Crystal & Space group & System & Method & Remark & Result \\
\hline
iridium(IV) oxide & P4$_{2}$/mnm & rutile-type, (010)[001] shear, all other stress components relaxed & DFT (r2SCAN) & run without spin, though a magnetic state lies lower at the highest stress; past the peak, where the crystal may have given way & separation of the iridium–oxygen neighbours most extended by the load when sheared to 42.9% strain 2.187 Å \\
rock-salt tantalum(IV) carbide & Fm$\bar{3}$m & $\mathrm{Fe_{Ta}}$ center & DFT (PBEsol) & not checked against measurements & V$_{rel}$ -2.5 Å^3; solute local moment 2.6 μ_B; change in total magnetic moment due to the defect 2.9 μ_B; strain derivative of the formation energy under tensile biaxial strain in the (001) plane 91 meV/%; strain coefficient of the formation energy for uniaxial stress along [100], tension positive 39 meV/% \\
the reaction Mo((CH3)3CN)2(N(CH3)2)2* → Mo(CH3C(CH2)(CH3)N)((CH3)3CN)(N(CH3)2)2* + H* on Mo(110) precovered with 5.7 CH3 per nm² & - & 1.75 nm² cell & harmonic transition-state theory on RPBE//rev-vdW-DF2 & getting through the layer probably has a higher barrier; may be too fast, as any rise to the separated fragments isn't counted & log10 of the probability of reaction per impinging gas molecule at 300 °C, provided the layer does not block it -60.7 \\
ferroelectric orthorhombic hafnium(IV) oxide & - & nearest-neighbor $\mathrm{C_{O}}$–$\mathrm{La_{Hf}}$ pair, ground-state structure at each charge state q & DD-r²SCAN & not checked against measurements & lowest eigenvalue of the elastic dipole tensor in charge state +1, with the Fermi level at the VBM (positive for lattice expansion) 12.1 eV; elastic dipole tensor, middle principal component, q = +1, E$_{F}$ at VBM, positive if the defect expands the lattice 19.9 eV; largest eigenvalue of the defect force-dipole tensor at charge +1, with the Fermi level at the valence band edge (positive when the defect expands the lattice) 39.1 eV \\
Zn$_{2}$SnO$_{4}$ (P$_{4122}$) with a 3.12% Ti fraction on the Zn sublattice (7.7×10²⁰ cm⁻³) & - & q = 0 dopants repeated periodically, site bonded to 6 O, r2SCAN lattice constants of the undoped host, site point group 2 & DFT (r2SCAN) & not checked against measurements & average Ti nearest-neighbor distance 2.063 Å; shortest distance from Ti to an atom in its first coordination shell 2.020 Å; maximum Ti–ligand bond length 2.144 Å; shift of Ti away from its nominal lattice site 0.03 Å; total spin moment per impurity 0.96 μ_B; mean nearest-neighbour distance at the substitution site in the pristine host 2.123 Å \\
SiO$_{2}$(101) (α-cristobalite, 4.9 single silanols/nm²) & - & band of the antisymmetric C-H stretch of CH3 bonded to N (mixed with the symmetric C-H stretch of CH3 bonded to C; 2 modes per cell) at the reacting site before the step O-Hf(NEtMe)(OH)2* + H2O → O-Hf(OH)3* + HNEtMe (earlier: Hf(NEtMe)4 binds at O-H and loses NEtMe as HNEtMe, then H2O replaces the grafted group's NEtMe with OH, releasing HNEtMe (twice)), 1.6 nm² supercell & rev-vdW-DF2 & not checked against measurements & IR band intensity per simulation cell (electric field along the surface normal) 21 km/mol \\
AlN(10$\bar{1}$0) with one NH$_{2}$ adsorbed at each top-layer Al site and one H at each top-layer N site & - & surface N atom (bonded to 2 H and Al, and to Al of the adsorbate; donating 2 H bonds to N; level with the adsorbate-free surface's top heavy atom) beside the adsorbed product of the step N-AlMe2* + N2H4 → N-AlMe(NHNH2)* + CH4 (earlier: AlMe3 monomer binds at N-H and loses Me as CH4), 1.08 nm⁻² coverage & HSE06 ΔSCF on r²SCAN+rVV10 geometries & its lab check passed, but had no case like this; the product may have lower forms & binding energy E$_{b}$ of the nitrogen 1s level with respect to the vacuum level of the surface without adsorbates (calibrated to one measured line) 402.74 eV; N 1s BE shift from the substrate signal 1.80 eV \\
gaseous Ru(CO)4(CNMe) & - & name: tetracarbonyl(methyl isocyanide)ruthenium & binary-encounter-Bethe (BEB) theory on G0W0 levels//ωB97X-D3(BJ) & not checked against measurements & maximum of the total ionization cross section σ$_{ion}$(E) for electron collisions 25.1 Å²; energy of the electron-impact ionisation cross-section maximum 84 eV \\
inward diffusion of O at the Si-terminated Mo3Si(110) surface & - & the most weakly bound atom of an adsorbed layer of 10.3 O atoms/nm² (7 per cell), with the others left on the surface, from its most stable site on the surface to that up to 2.15 Å deep & RPBE + harmonic transition-state theory on rescaled rev-vdW-DF2 geometries and vibrations & not checked against measurements & decimal logarithm of the rate constant k in reciprocal seconds at 200 °C -9.5; decimal logarithm of the rate constant k in reciprocal seconds at 300 °C -5.6; decimal logarithm of the rate constant k in reciprocal seconds at 400 °C -2.8 \\
non-crystalline WO$_{3}$ & - & reaction W-O + NH3 → W-NH2 + H-O of one molecule with one W-O bond, for one 1.94 Å W–O bond chosen for its low-energy transition state, attacked W coordinated by 5 O, leaving O by 2 W, W–O–W angle 105° & r²SCAN on r²SCAN+rVV10 geometries & barely checked against measurements; a learned potential made the glass; other bonds change too; its cells are open ones, with large voids; probably about 0.2 eV too low, to judge by coupled cluster on molecules; the search is unsure in glasses with a metal; counted from a lower form of the glass & saddle-point energy (isolated molecule + pristine glass taken as zero) -0.48 eV \\
breaking of the Si–N bond by two molecules of aqueous HF in a Si(NH$_{2}$)F$_{2}$-N(SiH$_{3}$)$_{2}$ cluster representing silicon nitride & - & associative reaction path, 1 M etchant as a preformed complex, 3 added explicit waters & ωB97M-V/SMD//B3LYP-D4 & this method missed its lab check; the change with temperature is unreliable; rough, as its top isn't a saddle; ωB97M-V's Si-N barriers are far below those from measured etch rates & ΔG‡ at 80 °C (maximum rise in G from the reactants or any prior minimum) 49.6 kJ mol⁻¹; lg(k/s⁻¹) per bond from Eyring theory at 80 °C and c(preassociated etchant) = 1 mol/L 5.5 \\
a single B adatom on Ag(100) & - & - & RPBE & not checked against measurements & energy of adsorption from the free atom (negative for stable adsorption) -3.876 eV \\
hexagonal lanthanum sesquioxide & P$\bar{3}$m1 & nearest-neighbor $\mathrm{Al_{La}}$–$\mathrm{F_{O}}$ pair, charge 0, spin 1/2, on the O site with 6 La at a mean 2.73 Å, about C1 symmetry, nucleus: La with 6 O at 2.34 to 2.94 Å and 1 F at 2.72 Å, with the most spin & PBEsol on HSE06 geometries & the cell is far too small for this state; the isotropic part lacks core polarization & isotropic part of the ¹³⁹La hyperfine tensor 56.6 MHz; anisotropic ¹³⁹La hyperfine coupling constant b (A∥ = a + 2b) 9.58 MHz \\
monoclinic zirconium(IV) oxide & P2$_{1}$/c & nearest-neighbor $\mathrm{Ge_{Zr}}$–$\mathrm{La_{Zr}}$ pair, charge 0, spin 1/2, about C1 symmetry, nucleus: Zr with 7 O at 2.02 to 2.37 Å, 2.13 Å from the atom with the most spin & r²SCAN on HSE06 geometries & a lower, rearranged state exists; the isotropic part is numerically unsure by about 3 MHz; the isotropic part lacks core polarization; in a test radical the isotropic part was over 25% off the all-electron value & isotropic component of the ⁹¹Zr hyperfine tensor 11.5 MHz \\
the reaction CH3CH(CH3)OH* → CH3CH(CH3)O* + H* on Rh(111) precovered with 6.0 Cl per nm² & - & 1.01 nm² cell & harmonic transition-state theory on optB88-vdW//rev-vdW-DF2 & the same calculation in rev-vdW-DF2 missed its lab check on clean surfaces' barriers; any barrier to entering the layer is left out; may be too fast, as any rise to the separated fragments isn't counted & log10 of the probability of reaction per impinging gas molecule at 300 °C, provided the layer does not block it -4.6 \\
amorphous Ga-Zn oxide (Ga:Zn = 1:2) & - & O atom (bonded to 2 Ga and 1 Zn; to 3 Ga without the defect; 1.59 Å from the defect) at an O vacancy (charge +2; the missing O was bonded to 1 Ga and 2 Zn; nearest metals Zn at 2.0 Å, Ga at 2.0 Å, Zn at 2.2 Å, Ga at 3.2 Å and Zn at 3.2 Å) & DFT (r2SCAN) & such values missed their lab check; a learned potential made the glass; includes a lasting rearrangement of the glass & oxygen-17 quadrupolar coupling C_Q 5.96 MHz; η (EFG) 0.80 \\
N vacancy complexed with F near the interface of coherently strained Al$_{0.25}$Ga$_{0.75}$N on GaN(0001) & - & 1.6 Å into the Al0.25Ga0.75N from interface 2, the N face, (000-1), of GaN against Al0.25Ga0.75N & hybrid DFT (HSE06) & one site in one model; not checked against measurements & ΔE$_{rxn}$ for passivation at E$_{F}$ = (E$_{C}$ + E$_{V}$)/2 of GaN (molecular F$_{2}$ reservoir, negative = exothermic) -4.61 eV; ΔE$_{pass}$ for HF → 1/2 H$_{2}$ passivation (exothermic < 0), E$_{F}$ at midgap of GaN -1.70 eV \\
MoN & Pnma & Mg migration by the vacancy mechanism, on Mo's site, paired with a vacancy of Mo, axes b < c < a, rich limits set by the pure elements or spontaneous vacancies, ignoring other compounds & PBEsol on r²SCAN geometries & the same calculation in r2SCAN missed its lab check; the perfect host can distort, which makes this less sure; a structure wasn't relaxed in its final electronic state; diffusion in real samples may be far faster & activation energy for diffusion including vacancy formation in the molybdenum-rich limit 4.01 eV; activation energy for diffusion including vacancy formation in the nitrogen-rich limit 2.94 eV \\
bond cleavage in CH$_{3}$OH* yielding CH$_{3}$O* and H* on the (111) facet of Ir after preadsorption of 1.9 C5H4Et per nm² & - & 1.61 nm² surface supercell & rev-vdW-DF2 & - & TS O···H distance (bond cleavage) 1.40 Å; imaginary frequency of the transition state (magnitude, rigid slab) 1027 cm-1; q$_{Bader}$(ads) at the TS -0.24 e; ZPE correction to the forward barrier -0.16 eV \\
gas-phase dissociative ionization e⁻ + Ge(OH)(iPr-amd) → Ge(OH)⁺ + iPr-amd + 2 e⁻ & - & iPr-amd: N,N'-diisopropylacetamidinato & r²SCAN-D4//ωB97X-D3(BJ) & not checked against measurements & 0 K thermochemical threshold energy 10.58 eV \\
amorphous 2:1:2 indium-gallium-zinc oxide & - & O atom (bonded to 1 In, 1 Ga and 2 Zn; 3.87 Å from the defect) at an O vacancy holding one H (charge -1; as H on metal; the missing O was bonded to 1 In, 1 Ga and 1 Zn; nearest metals Ga at 1.8 Å, Zn at 1.9 Å, Zn at 2.5 Å, In at 2.7 Å and Ga at 3.6 Å) & LAK on r²SCAN geometries & such values missed their lab check; a learned potential made the glass; it may ionize in a larger cell; metals trap two of the electrons, and in HSE06 such forms are almost never as stable as charge +1 & oxygen-17 quadrupolar coupling C_Q 1.50 MHz \\
SiH3 adsorbed on Si-terminated CoSi2(111) precovered with 2.7 Me-amd per nm² & - & 1.49 nm² cell, Me-amd: N,N'-dimethylacetamidinate & optB88-vdW//rev-vdW-DF2 & the same calculation in rev-vdW-DF2 missed its lab check on clean surfaces; the layer has a lower arrangement that the search missed & formation energy relative to SiH$_{4}$(g) and H$_{2}$(g) -1.16 eV \\
elementary step CoH(PF$_{3}$)$_{4}$* → Co(PF$_{3}$)$_{4}$* + H* on CoSi(100) (Co/Si termination) precovered with 10.2 H nm⁻² & - & 1.56 nm² surface supercell & harmonic transition-state theory on RPBE//rev-vdW-DF2 & the barrier may be too high, as the path starts above the reactants' lowest state; no saddle, and the path may rise further; may be too fast, as any rise to the separated fragments isn't counted; the reactant is unbound in this method, so this means little & log10(k$_{f}$/s⁻¹) at 200 °C 0.2; log10(k$_{f}$/s⁻¹) at 300 °C 2.3; log10(k$_{f}$/s⁻¹) at 400 °C 3.7 \\
zinc-blende BP & F-43m & Pt on B's site & hybrid DFT (HSE06) & - & full width at half maximum of the emission band at room temperature for electron capture at charge +1 0.22 eV \\
formation of the Mn(CO)4⁻ product ion from gas-phase Mn(SiH3)(CO)4⁻ by SiH3 loss & - & - & ωB97M-V//ωB97X-D3(BJ) & not checked against measurements; far from the other functionals & dissociation energy (T = 0 K) 3.05 eV \\
O_i point defect near the interface of a-ZrO$_{2}$ on a-Al$_{2}$O$_{3}$ & - & located 4.4 Å inside the amorphous ZrO$_{2}$ layer from interface 2, coordinated by 2 O + 1 Zr at charge +2 and by 3 Zr at charge -2 & hybrid DFT (HSE06) & one site in one model; includes a wider rearrangement of the stack; the defect moves or rebonds away from this site; its depth differs with its charge; this method missed its lab check & effective correlation energy U_eff at charge state -1 -0.44 eV \\
Fe_4/MgO(100) (clean surface) & - & most stable structure located, not reacted with the substrate & DFT (PBEsol) & the same calculation in r2SCAN+rVV10 missed its lab check; a larger cell may hold a lower, longer shape & E$_{b}$ = [n E$_{adatom}$/slab − E$_{cluster}$/slab − (n − 1) E$_{slab}$]/n 1.58 eV; E_(N−1) + E$_{1}$ − E$_{N}$ (adsorbed clusters and isolated adatom) 2.57 eV; formation energy per atom relative to the bulk metal 2.40 eV; average binding energy per atom of the supported cluster, free-atom reference (positive = bound) 3.25 eV; energy to split into supported clusters of 2 and 2 atoms 2.74 eV \\
gaseous CrOF3 & - & name: trifluorooxochromium & binary-encounter-Bethe (BEB) theory on G0W0 levels//ωB97X-D3(BJ) & not checked against measurements & total cross section for ionization by electron impact at 200 eV 7.46 Å²; total cross section for ionization by electron impact at 500 eV 5.03 Å²; total cross section for ionization by electron impact at 1000 eV 3.23 Å² \\
S-substituted GaP (F-43m, 3.12% S occupancy on the P site, 7.7×10²⁰ cm⁻³) & - & periodic dopants in the neutral charge state, lattice vectors of the r2SCAN-relaxed undoped host, spin-orbit effects omitted & DFT (r2SCAN) & the same calculation in HSE06 missed its lab check & calculated change in the gap between the host-like VBM and CBM on doping 0.005 eV \\
Ge(100)-(2×1), with one H on each dimer atom & - & etch step (*Ge)GeI3 → *GeI + GeI2(g) (GeI2 leaving; once the site has reacted with 2 HI), 1.28 nm² cell & HSE06-D3(BJ)//r²SCAN+rVV10 & r2SCAN+rVV10 missed its lab check on desorption; may include the relief of strain in an etched pit & energy of reaction to form the isolated products 1.32 eV; desorption energy E$_{des}$ of the volatile product 0.99 eV \\
rutile tin(IV) oxide & - & $\mathrm{Mn_{Sn}}$ center, charge +1, spin 2, about C2v symmetry, nucleus: O with 1 Mn at 2.05 Å and 2 Sn at 2.25 Å, 2.05 Å from the atom with the most spin & hybrid DFT (HSE06) & - & integrated p spin density inside the atomic PAW sphere 0.681 electrons \\
W(110) with 0.9 F/nm² on the terrace & - & etch step *WO + *F → WOF(g) (the W is an adatom, and takes F from the terrace), surface unit cell of 1.13 nm² & r²SCAN+rVV10 & the saddle may be that of another motion & interatomic W-F distance in the activated complex (bond made by the reaction) 3.13 Å; ω$_{imag}$ at the TS, lower bound on its absolute value 174 cm-1 \\